{"compound": "CsBe2Cl5", "space_group": "No. 5", "method": "optPBE-vdW", "V/N [Å3/atom]": 25}